{"compound": "the gas-phase dissociative ionization e⁻ + PtI → Pt⁺ + I + 2 e⁻", "method": "ωB97M-V//ωB97X-D3(BJ)", "remark": "not checked against measurements; includes a large, rough spin-orbit shift", "thermochemical onset at 0 K [eV]": 11.17}
{"compound": "one Y atom on free-standing monolayer 1H-WS2 with a vacancy of one W and all its six S neighbours", "system": "where it lands, in a periodic sheet of 74 atoms", "method": "r2SCAN+rVV10", "energy of the highest occupied state referenced to the atom-side vacuum level [eV]": -5.61, "E_LUMO − E_vac (atom side) [eV]": -5.16}
{"compound": "isolated slab with 6 metal-atom layers built from bulk antipolar Pbca HfO2 in the (010) orientation", "system": "indexed on a 10.0 × 5.2 × 5.0 Å cell, in-plane lattice relaxed, with areas as cut, bare", "method": "one-shot HSE06 on r2SCAN+rVV10 orbitals and geometries", "remark": "not checked against measurements; the k-mesh can miss a band edge", "E_ea relative to the bulk conduction-band edge (mean of both sides) [eV]": 3.89}
{"compound": "gas-phase reaction AlMeCl2 + NH3 → AlCl2(NH2) + CH4", "method": "ωB97M(2)//PBE0-D3(BJ)", "remark": "not checked against measurements; the barrier from the reactants' complex may be much higher", "single-step enthalpy barrier at 298 K from separated reactants [kJ/mol]": 19.3}
{"compound": "gas-phase reaction Hhfac → CF3CCC(CF3)O + H2O", "system": "Hhfac: hexafluoroacetylacetone (enol), hfac: hexafluoroacetylacetonate", "method": "RPBE//PBE0-D3(BJ)", "remark": "not checked against measurements", "ΔH_298K of reaction [kJ/mol]": 177.8}
{"compound": "vacancy-compensated Ca-doped Pca2₁ HfO2, Ca on 3.12% of cation sites and vacancies on 1.56% of O sites", "system": "(111) film at +2% biaxial strain, one quasi-random Hf31CaO63 cell, uniform polarization reversal with oxygen crossing the cation planes, through Pbcm", "method": "r2SCAN+rVV10", "volume per cation site (TS) [Å3]": 33.47, "calculated E_gap (at the transition state) [eV]": 4.00}
{"compound": "SiHOC(CH3)(CHC(CH3)(O)) on the (110) surface of molybdenum", "method": "r2SCAN+rVV10//rev-vdW-DF2", "remark": "the same calculation in rev-vdW-DF2 missed its lab check", "formation energy referenced to gas-phase CH4, H2O, SiH4 and H2 [eV]": 1.87}
{"compound": "Ru", "space_group": "P63/mmc, hexagonal", "system": "point defect O(i), most stable site, O next to 4 Ru", "method": "r²SCAN", "remark": "rough, from a coarse k-mesh", "V_rel [Å3]": 11.1}
{"compound": "Be-doped rock-salt MgO (2 Be replacing Mg in 16 formula units)", "system": "one quasi-random cell, (001) film at +2% biaxial strain, space group P1", "method": "r2SCAN+rVV10", "remark": "not checked against measurements", "avg. bond distance for Be [angstrom]": 1.620, "shortest Be bond length [angstrom]": 1.586, "ECN of Be": 3, "largest Be displacement magnitude u_max from ideal positions [angstrom]": 0.84, "avg. bond distance for Mg [angstrom]": 2.096, "shortest Mg bond length [angstrom]": 1.998}
{"compound": "gaseous Co(MeCp)2", "system": "name: bis(methylcyclopentadienyl)cobalt", "method": "r2SCAN-D4//ωB97X-D3(BJ)", "remark": "the double hybrid and the other functionals disagree", "vertical ionization energy [eV]": 5.22, "IP_ad [eV]": 5.02}
{"compound": "O at the Σ5 (210)[001] symmetric tilt grain boundary in fcc Ir", "system": "interstitial, 6.05 solute atoms per nm²", "method": "r2SCAN + Landauer transport", "remark": "this method missed its lab check on pure metals' clean boundaries; the solute changed the boundary's structure; may not be converged", "Δγ_GB (specific resistance change from the clean GB) [fΩ m²]": 0.219, "specific resistance [fΩ m²]": 0.677, "mean electron reflection probability [%]": 58.1, "Landauer conductance per unit area [×10¹⁵ S/m²]": 0.8585}
{"compound": "180° wall between polar domains on the (10-10) plane of wurtzite Zn0.917Ca0.083O", "system": "the zigzag inversion boundary IDB*, one random arrangement of 216 sites", "method": "PBEsol on r2SCAN+rVV10 geometries", "remark": "not checked against measurements", "DW energy [mJ/m²]": 129, "mean energy barrier for one-step propagation of a planar domain wall [mJ/m²]": 220}